When the ScPt$_2$Zn(110) surface (P4/mmm) (d$_{slab}$ = 4.7 Å) is calculated with DFT-r2SCAN, the mean distance to the closest neighbouring atom is 2.633 angstrom, the z$_{max}$ − z$_{min}$ of the slab's atomic positions is 2.423 angstrom and the minimum interatomic distance is 2.617 angstrom.
We ran DFT-r2SCAN on the (10-10) surface of hexagonal Na3P (P63/mmc) (8.5 Å film) and found that its mean distance to the closest neighbouring atom is 2.694 angstrom, its z$_{max}$ − z$_{min}$ of the slab's atomic positions is 7.321 angstrom and its minimum interatomic distance is 2.616 angstrom.
We ran DFT-HSE06 on the Sr$_2$ZnPAs(100) surface (P2$_1$/m) (d$_{slab}$ = 7.0 Å) and found that its mean distance to the closest neighbouring atom is 2.621 angstrom, its z$_{max}$ − z$_{min}$ of the slab's atomic positions is 5.082 angstrom and its minimum interatomic distance is 2.310 angstrom.
We ran DFT-r2SCAN on the MgIn$_3$Sn$_2$(010) surface (Cmmm) (d$_{slab}$ = 7.1 Å) and found that its mean distance to the closest neighbouring atom is 3.199 angstrom, its z$_{max}$ − z$_{min}$ of the slab's atomic positions is 5.018 angstrom and its minimum interatomic distance is 3.122 angstrom.
We ran DFT-PBEsol on the Ru$_2$CoAl$_3$(100) surface (P4/nmm) (d$_{slab}$ = 8.3 Å) and found that its mean distance to the closest neighbouring atom is 2.502 angstrom, its z$_{max}$ − z$_{min}$ of the slab's atomic positions is 6.284 angstrom and its minimum interatomic distance is 2.451 angstrom.
We ran DFT-r2SCAN on the (11-20) surface of PtNiF2 (R-3m) (8.4 Å film) and found that its mean distance to the closest neighbouring atom is 2.057 angstrom, its z$_{max}$ − z$_{min}$ of the slab's atomic positions is 7.819 angstrom and its minimum interatomic distance is 1.850 angstrom.
When the Ru$_2$Rh$_3$Pt$_4$(100) surface (C2/m) (d$_{slab}$ = 16.4 Å) is calculated with DFT-r2SCAN, the mean distance to the closest neighbouring atom is 2.637 angstrom, the z$_{max}$ − z$_{min}$ of the slab's atomic positions is 15.59 angstrom and the minimum interatomic distance is 2.585 angstrom.
When the Ta$_2$IrAl$_3$(10$\bar{1}$0) surface (P6$_3$/mmc) (d$_{slab}$ = 13.3 Å) is calculated with DFT-r2SCAN, the mean distance to the closest neighbouring atom is 2.603 angstrom, the z$_{max}$ − z$_{min}$ of the slab's atomic positions is 12.10 angstrom and the minimum interatomic distance is 2.440 angstrom.
We ran DFT-r2SCAN on the CaRu$_2$CP(100) surface (Cmcm) (d$_{slab}$ = 5.7 Å) and found that its mean distance to the closest neighbouring atom is 2.096 angstrom, its z$_{max}$ − z$_{min}$ of the slab's atomic positions is 3.925 angstrom and its minimum interatomic distance is 1.815 angstrom.
We ran DFT-r2SCAN on the (001) surface of Ir2Ni (I4/mmm) (16.2 Å film) and found that its mean distance to the closest neighbouring atom is 2.574 angstrom, its z$_{max}$ − z$_{min}$ of the slab's atomic positions is 14.22 angstrom and its minimum interatomic distance is 2.542 angstrom.
When the CoAg$_2$Cu$_2$(001) surface (I4/mmm) (d$_{slab}$ = 9.0 Å) is calculated with DFT-r2SCAN, the mean distance to the closest neighbouring atom is 2.588 angstrom, the z$_{max}$ − z$_{min}$ of the slab's atomic positions is 6.861 angstrom and the minimum interatomic distance is 2.513 angstrom.
We ran r2SCAN+rVV10 on a sheet of SnSe (P21/m) (1 layer) and found that its mean distance to the closest neighbouring atom is 2.677 angstrom, its thickness between the outermost atoms is 2.839 angstrom and its lattice parameter along the a axis is 4.261 angstrom.
When the YRh$_2$B$_2$C(100) surface (I4/mmm) (d$_{slab}$ = 5.6 Å) is calculated with DFT-r2SCAN, the mean distance to the closest neighbouring atom is 1.883 angstrom, the z$_{max}$ − z$_{min}$ of the slab's atomic positions is 3.778 angstrom and the minimum interatomic distance is 1.453 angstrom.
We ran DFT-PBEsol on the CsSnSbBr$_6$(11$\bar{2}$0) surface (P312) (d$_{slab}$ = 7.4 Å) and found that its mean distance to the closest neighbouring atom is 2.766 angstrom, its z$_{max}$ − z$_{min}$ of the slab's atomic positions is 6.259 angstrom and its minimum interatomic distance is 2.554 angstrom.
We ran DFT-HSE06 on the SrYSe$_2$F(100) surface (P4/nmm) (d$_{slab}$ = 8.1 Å) and found that its mean distance to the closest neighbouring atom is 2.563 angstrom, its z$_{max}$ − z$_{min}$ of the slab's atomic positions is 6.675 angstrom and its minimum interatomic distance is 2.334 angstrom.
We ran DFT-HSE06 on the Pb$_2$HgS$_2$I$_2$(010) surface (C2/m) (d$_{slab}$ = 11.1 Å) and found that its mean distance to the closest neighbouring atom is 2.680 angstrom, its z$_{max}$ − z$_{min}$ of the slab's atomic positions is 9.195 angstrom and its minimum interatomic distance is 2.333 angstrom.